RbBe2BO3F2 (R32)
functional: r2SCAN+D3(BJ)
electron band mass: 0.54 mₑ